Simulation summary

Within DFT-HSE06, an isolated sheet of ordered Sn0.5Ge0.5Bi2Te4 (uniaxial strain of +2% parallel to the shortest primitive vector) is found to have an electron affinity of 4.31 eV.
An isolated sheet of tungsten(IV) telluride was studied in PW91, where its electron affinity equals 3.72 eV.
Within DFT-PBEsol, an isolated sheet of InScS3 (using the BiScS3 cell parameters) is found to have an electron affinity of 5.85 eV.
Within DFT (LDA), an isolated sheet of ordered GeTe0.75Se0.25 is found to have an electron affinity of 3.77 eV.
Within DFT-PBE, a sheet of Sb8Se6Te5S (+1% biaxial strain in its plane) (remark: doubtful) is found to have an electron affinity of 4.03 eV.
An isolated sheet of tungsten(IV) selenide (+4% in-plane biaxial strain) was studied in DFT-PBEsol, where its electron affinity equals 4.08 eV.
Within PBE0@PBE, an isolated sheet of aurous bromide (+2% in-plane biaxial strain) is found to have an electron affinity of 2.50 eV.
An isolated sheet of BiSbI6 was studied in DFT-PBE, where its electron affinity equals 3.83 eV.
An isolated sheet of germanium(II) selenide was studied in DFT-PBEsol, where its electron affinity equals 3.42 eV.
Within HSE03, an isolated sheet of SnAsSe3 (in-plane uniaxial ε = +1.2%, ⊥ shortest lattice translation) (remark: doubtful: the k-points may have missed a band edge, or a crossing of bands) is found to have an electron affinity of 4.42 eV.
An isolated sheet of gallium monoselenide (+1% in-plane biaxial strain) was studied in HSE06@PBE, where its electron affinity equals 3.49 eV.
An isolated sheet of nickelous iodide was studied in DFT-HSE06, where its electron affinity equals 3.97 eV.